Computed values

- CaCu2P2 (I4/mmm): r²SCAN with spin–orbit coupling (remark: The undoped crystal's own electrons and holes change the coefficient by 10 μV/K or more up to 10²¹ per cm³ at 300 K, up to 10²¹ at 600 K and up to 10²¹ at 900 K, and the second set's often at heavier doping and lower temperature too. Those values, of which some even have their sign reversed, hang on the overlap, and on giving electrons and holes the same relaxation time. r2SCAN can close a real gap) intrinsic a-axis thermopower at 300 K -8 μV/K, intrinsic a-axis thermopower at 600 K -9 μV/K, intrinsic a-axis thermopower at 900 K -9 μV/K, thermopower S (undoped, c direction, 300 K) -13 μV/K, thermopower S (undoped, c direction, 600 K) -36 μV/K, thermopower S (undoped, c direction, 900 K) -51 μV/K
- Ba$_2$PtZrO$_6$ (Fm$\bar{3}$m): r²SCAN with spin–orbit coupling S (undoped, 900 K) -870 μV/K
- platinous sulfide (P4$_2$/m): r²SCAN with spin–orbit coupling (remark: The undoped crystal's own electrons and holes change the coefficient by 10 μV/K or more up to 10¹⁹ per cm³ at 600 K and up to 10²⁰ at 900 K, and the second set's often at heavier doping and lower temperature too. Those values, of which some even have their sign reversed, hang on the gap, and on giving electrons and holes the same relaxation time. r2SCAN usually makes a gap too narrow. HSE06 gives these bands a gap of 1.19 eV) intrinsic a-axis thermopower at 300 K -79 μV/K, intrinsic a-axis thermopower at 600 K -68 μV/K, intrinsic a-axis thermopower at 900 K -65 μV/K, thermopower S (undoped, c direction, 300 K) -394 μV/K, thermopower S (undoped, c direction, 600 K) -190 μV/K, thermopower S (undoped, c direction, 900 K) -119 μV/K
- antifluorite dimagnesium germanide (Fm$\bar{3}$m): HSE06 with spin–orbit coupling S (undoped, 300 K) -192 μV/K, S (undoped, 600 K) -79 μV/K, S (undoped, 900 K) -46 μV/K
- BiScO$_4$ (Cmmm): r²SCAN with spin–orbit coupling (remark: The undoped crystal's own electrons and holes change the coefficient by 10 μV/K or more up to 10¹⁹ per cm³ at 900 K, and the second set's often at heavier doping and lower temperature too. Those values, of which some even have their sign reversed, hang on the gap, and on giving electrons and holes the same relaxation time. r2SCAN usually makes a gap too narrow. HSE06 gives these bands a gap of 1.80 eV) S (undoped, 600 K) -515 μV/K, S (undoped, 900 K) -363 μV/K
- Hg$_3$SeS$_2$ (Cc): r²SCAN with spin–orbit coupling (remark: The undoped crystal's own electrons and holes change the coefficient by 10 μV/K or more up to 10¹⁹ per cm³ at 300 K, up to 10²⁰ at 600 K and up to 10²⁰ at 900 K, and the second set's often at heavier doping and lower temperature too. Those values, of which some even have their sign reversed, hang on the overlap, and on giving electrons and holes the same relaxation time. r2SCAN can close a real gap) S (undoped, 300 K) -45 μV/K, S (undoped, 600 K) -38 μV/K, S (undoped, 900 K) -32 μV/K
- ordered Cd$_{0.5}$Zn$_{0.5}$Te (P$\bar{4}$m2): r²SCAN with spin–orbit coupling intrinsic a-axis thermopower at 600 K -666 μV/K, intrinsic a-axis thermopower at 900 K -436 μV/K, thermopower S (undoped, c direction, 600 K) -661 μV/K, thermopower S (undoped, c direction, 900 K) -419 μV/K
- ordered In$_{0.5}$Al$_{0.5}$Sb (I$\bar{4}$2d): r²SCAN with spin–orbit coupling (remark: The undoped crystal's own electrons and holes change the coefficient by 10 μV/K or more up to 10¹⁸ per cm³ at 900 K, and the second set's often at heavier doping and lower temperature too. Those values hang on the gap, and on giving electrons and holes the same relaxation time. r2SCAN usually makes a gap too narrow. HSE06 gives these bands a gap of 1.15 eV) S (undoped, 600 K) -415 μV/K, S (undoped, 900 K) -282 μV/K